Computed values

HISS run on tetragonal CuFeHf2 (#123) finished: second-order elastic constant C13 = 114.0 GPa, second-order elastic constant C33 = 245.8 GPa, second-order elastic constant C44 = 105.6 GPa, ν (Hill average) = 0.249, polycrystalline longitudinal sound velocity = 4.812 km s⁻¹, S-wave velocity of the polycrystalline material = 2.781 km s⁻¹
rev-vdW-DF2 run on 1T-tantalum disulphide finished: second-order elastic constant C13 = 13.05 GPa, second-order elastic constant C33 = 52.63 GPa, second-order elastic constant C44 = 18.34 GPa, ν (Hill average) = 0.202
DFT-HSE06 run on AgReO4 (I41cd) (remark: doubtful: it relaxed to a cell whose proportions differ from the given one's by over 8%) finished: second-order elastic constant C13 = 28.02 GPa, second-order elastic constant C33 = 64.62 GPa, second-order elastic constant C44 = 6.70 GPa, ν (Hill average) = 0.384, polycrystalline longitudinal sound velocity = 2.359 km s⁻¹, S-wave velocity of the polycrystalline material = 1.024 km s⁻¹
DFT-r2SCAN run on tetragonal CaBa3Se4 (#123) finished: second-order elastic constant C13 = 14.91 GPa, second-order elastic constant C33 = 93.20 GPa, second-order elastic constant C44 = 17.75 GPa, ν (Hill average) = 0.251, polycrystalline longitudinal sound velocity = 3.973 km s⁻¹, S-wave velocity of the polycrystalline material = 2.291 km s⁻¹